Calculated properties

Task: estimate the HSE result for an Au substitutional on Ga in GaAs (gallium monoarsenide) (charge 0, spin 1, about C3v symmetry, nucleus: As with 3 Ga at 2.42 to 2.43 Å and 1 Au at 2.47 Å, 2.47 Å from the atom with the most spin) (remark: the ground state is unsure; sensitive to the k-mesh; rough, as it's sensitive to the k-mesh; the isotropic part lacks core polarization; in a test radical the isotropic part was over 25% off the all-electron value).
Answer: Fermi contact hyperfine constant of ⁷⁵As -23.8 MHz and axial component T of the As-75 hyperfine tensor (A∥ = a_iso + 2T) -5.22 MHz